| formula | space group | case | method | remark | result |
|---|---|---|---|---|---|
| Sc3Al2GaN6 | Pmm2 | on the lattice of Sc3Al2InN6 | mBJ | - | hole conductivity effective mass (directional harmonic mean) 0.507 mₑ |
| ScGaAl2N4 | P-42m | - | GLLB-SC | - | hole conductivity effective mass (directional harmonic mean) 2.270 mₑ |
| ScGaSi2O7 | C2 | on the lattice of ScInSi2O7 | DFT (PBEsol) | doubtful | hole conductivity effective mass (directional harmonic mean) 2.177 mₑ |
| PbSiN$_2$ | P3m1, trigonal | +0.5% biaxial strain in the (0001) plane | r2SCAN+rVV10 | - | hole conductivity effective mass (directional harmonic mean) 0.469 mₑ; ΔE vs. the undeformed cell 0.849 meV/atom; average in-plane stress (tensile positive) 1.777 GPa |
| Cd$_4$HgZnS$_6$ | Cm, monoclinic | - | WC | - | hole conductivity effective mass (directional harmonic mean) 0.221 mₑ |
| Ca2PbO4 | Pbam | - | r2SCAN meta-GGA | - | hole conductivity effective mass (directional harmonic mean) 1.818 mₑ |
| WMoS$_2$Se$_2$ | Pm, monoclinic | +1.5% biaxial strain in the (001) plane | rev-vdW-DF2 | - | hole conductivity effective mass (directional harmonic mean) 0.755 mₑ; ΔE vs. the undeformed cell 6.190 meV/atom; average in-plane stress (tensile positive) 3.504 GPa |
| Ga₄TeSeS₂ | P3m1 | - | PBE+D3 | - | hole conductivity effective mass (directional harmonic mean) 0.247 mₑ |